Simulation summary

Within r²SCAN, ZnTaTi₂C [P4/mmm, no. 123] is found to have a unscreened plasma energy of free electrons of 3.15 eV, a least unscreened plasma energy over polarisations of 3.00 eV, a lowest plasmon of 10.14 eV, a sunlight absorbed by an opaque piece of 48 %, a daylight through a 10 nm film of 17 % and a width of hyperbolic range of 0.00 eV. RhNi₄Mo [F4̄3m, no. 216] was studied in r²SCAN, where its unscreened plasma energy of free electrons equals 3.08 eV, its lowest plasmon equals 9.40 eV, its plasmonic quality −ε1/ε2 at 633 nm equals 0.46, its sunlight absorbed by an opaque piece equals 29 %, its daylight through a 10 nm film equals 12 % and its mean interband ε2 from 800 to 2500 nm equals 90. Within r²SCAN, Ni₂Y₃Ge₇ [Cmmm, no. 65] is found to have a unscreened plasma energy of free electrons of 4.03 eV, a least unscreened plasma energy over polarisations of 2.84 eV, a lowest plasmon of 16.18 eV, a plasmonic quality −ε1/ε2 at 633 nm of 0.32, a sunlight absorbed by an opaque piece of 37 % and a daylight through a 10 nm film of 21 %. HfTiRh [P4/nmm] was studied in r²SCAN, where its unscreened plasma energy of free electrons equals 3.75 eV, its least unscreened plasma energy over polarisations equals 3.06 eV, its lowest plasmon equals 9.74 eV, its sunlight absorbed by an opaque piece equals 41 %, its daylight through a 10 nm film equals 19 % and its width of hyperbolic range equals 0.00 eV. Within r²SCAN, Mo₄VTa₃ [P4/mmm, no. 123] is found to have a unscreened plasma energy of free electrons of 7.59 eV, a least unscreened plasma energy over polarisations of 7.08 eV, a lowest plasmon of 11.69 eV, a plasmonic quality −ε1/ε2 at 633 nm of 0.10, a sunlight absorbed by an opaque piece of 34 % and a daylight through a 10 nm film of 21 %. Ni₂Ta₄C [Fd3̄m, no. 227] was studied in r²SCAN, where its unscreened plasma energy of free electrons equals 1.84 eV, its lowest plasmon equals 21.34 eV, its sunlight absorbed by an opaque piece equals 46 %, its daylight through a 10 nm film equals 21 % and its mean interband ε2 from 800 to 2500 nm equals 36. Within r²SCAN, Ba2IrPd3Sb4 [P-4m2] is found to have a unscreened plasma energy of free electrons of 3.94 eV, a least unscreened plasma energy over polarisations of 1.26 eV, a lowest plasmon of 12.23 eV, a plasmonic quality −ε1/ε2 at 633 nm of 0.24, a sunlight absorbed by an opaque piece of 45 % and a daylight through a 10 nm film of 46 %. Within r²SCAN, YCo2Ga [R-3m] is found to have a unscreened plasma energy of free electrons of 4.56 eV, a least unscreened plasma energy over polarisations of 3.58 eV, a lowest plasmon of 13.78 eV, a plasmonic quality −ε1/ε2 at 633 nm of 0.24, a sunlight absorbed by an opaque piece of 42 % and a daylight through a 10 nm film of 32 %. Within r²SCAN, Zn₄AuSr₂Ge₃ [P4̄m2, no. 115] is found to have a unscreened plasma energy of free electrons of 4.45 eV, a least unscreened plasma energy over polarisations of 2.77 eV, a lowest plasmon of 12.79 eV, a sunlight absorbed by an opaque piece of 45 %, a daylight through a 10 nm film of 24 % and a width of hyperbolic range of 0.00 eV. ZnPt₃Mg₂ [Cmmm, no. 65] was studied in r²SCAN, where its unscreened plasma energy of free electrons equals 6.87 eV, its least unscreened plasma energy over polarisations equals 6.24 eV, its lowest plasmon equals 16.56 eV, its plasmonic quality −ε1/ε2 at 633 nm equals 0.51, its sunlight absorbed by an opaque piece equals 33 % and its daylight through a 10 nm film equals 29 %. Within r²SCAN, ZrNb14W [Cmmm] is found to have a unscreened plasma energy of free electrons of 6.79 eV, a least unscreened plasma energy over polarisations of 6.15 eV, a lowest plasmon of 10.50 eV, a plasmonic quality −ε1/ε2 at 633 nm of 0.17, a sunlight absorbed by an opaque piece of 30 % and a daylight through a 10 nm film of 23 %. LaMn2Ir3 [P6/mmm] was studied in r²SCAN, where its unscreened plasma energy of free electrons equals 4.18 eV, its least unscreened plasma energy over polarisations equals 3.69 eV, its lowest plasmon equals 10.12 eV, its plasmonic quality −ε1/ε2 at 633 nm equals 0.24, its sunlight absorbed by an opaque piece equals 37 % and its daylight through a 10 nm film equals 19 %. Rh₁₂Ba₂Si₇ [P6̄, no. 174] was studied in r²SCAN, where its unscreened plasma energy of free electrons equals 2.03 eV, its least unscreened plasma energy over polarisations equals 1.63 eV, its lowest plasmon equals 18.38 eV, its plasmonic quality −ε1/ε2 at 633 nm equals 0.03, its sunlight absorbed by an opaque piece equals 42 % and its daylight through a 10 nm film equals 23 %. GaZnZr₂ [P2₁/m, no. 11] was studied in r²SCAN, where its unscreened plasma energy of free electrons equals 3.92 eV, its least unscreened plasma energy over polarisations equals 3.08 eV, its lowest plasmon equals 16.01 eV, its sunlight absorbed by an opaque piece equals 49 %, its daylight through a 10 nm film equals 35 % and its width of hyperbolic range equals 0.00 eV. Within r²SCAN, Bi₆Ti₆Zr [P6/mmm, no. 191] is found to have a unscreened plasma energy of free electrons of 2.83 eV, a lowest plasmon of 17.06 eV, a sunlight absorbed by an opaque piece of 45 %, a daylight through a 10 nm film of 22 %, a width of hyperbolic range of 0.00 eV and a mean interband ε2 from 800 to 2500 nm of 38. Within r²SCAN, ordered Ta₀.₅Nb₀.₅Au [Cmm2, no. 35] is found to have a unscreened plasma energy of free electrons of 6.20 eV, a least unscreened plasma energy over polarisations of 4.95 eV, a lowest plasmon of 13.59 eV, a plasmonic quality −ε1/ε2 at 633 nm of 0.11, a sunlight absorbed by an opaque piece of 36 % and a daylight through a 10 nm film of 20 %. ZnAuRhTi [P4mm, no. 99] was studied in r²SCAN, where its unscreened plasma energy of free electrons equals 4.41 eV, its least unscreened plasma energy over polarisations equals 4.31 eV, its lowest plasmon equals 11.79 eV, its plasmonic quality −ε1/ε2 at 633 nm equals 0.20, its sunlight absorbed by an opaque piece equals 40 % and its daylight through a 10 nm film equals 27 %. Al₆NiY₂Si₄ [R3̄m, no. 166] was studied in r²SCAN, where its unscreened plasma energy of free electrons equals 3.78 eV, its least unscreened plasma energy over polarisations equals 2.25 eV, its lowest plasmon equals 15.77 eV, its sunlight absorbed by an opaque piece equals 49 %, its daylight through a 10 nm film equals 25 % and its width of hyperbolic range equals 0.06 eV. Within r²SCAN, Al₃Y₃Si₂ [Cmcm, no. 63] is found to have a unscreened plasma energy of free electrons of 2.97 eV, a lowest plasmon of 14.62 eV, a sunlight absorbed by an opaque piece of 47 %, a daylight through a 10 nm film of 23 %, a width of hyperbolic range of 0.00 eV and a mean interband ε2 from 800 to 2500 nm of 28. Within r²SCAN, Fe₃N [C222₁, no. 20] is found to have a unscreened plasma energy of free electrons of 2.42 eV, a least unscreened plasma energy over polarisations of 2.25 eV, a lowest plasmon of 12.72 eV, a sunlight absorbed by an opaque piece of 44 %, a daylight through a 10 nm film of 21 % and a width of hyperbolic range of 0.00 eV. Within r²SCAN, cubic double perovskite ReMgBa₂O₆ is found to have a unscreened plasma energy of free electrons of 1.44 eV, a lowest plasmon of 0.91 eV, a width of clear window above plasmon of 2.06 eV, a sunlight absorbed by an opaque piece of 81 %, a daylight through a 10 nm film of 95 % and a mean interband ε2 from 800 to 2500 nm of 0.16. CsCl-type CoZr was studied in r²SCAN, where its unscreened plasma energy of free electrons equals 5.12 eV, its lowest plasmon equals 14.19 eV, its sunlight absorbed by an opaque piece equals 49 %, its daylight through a 10 nm film equals 26 % and its mean interband ε2 from 800 to 2500 nm equals 16. RhNiFe₆ [Cmmm, no. 65] was studied in r²SCAN, where its unscreened plasma energy of free electrons equals 5.58 eV, its least unscreened plasma energy over polarisations equals 5.41 eV, its lowest plasmon equals 14.83 eV, its plasmonic quality −ε1/ε2 at 633 nm equals 0.16, its sunlight absorbed by an opaque piece equals 37 % and its daylight through a 10 nm film equals 23 %. Pt₂Ca₂Si [Fdd2, no. 43] was studied in r²SCAN, where its unscreened plasma energy of free electrons equals 2.81 eV, its least unscreened plasma energy over polarisations equals 1.61 eV, its lowest plasmon equals 12.91 eV, its plasmonic quality −ε1/ε2 at 633 nm equals 0.19, its sunlight absorbed by an opaque piece equals 44 % and its daylight through a 10 nm film equals 36 %.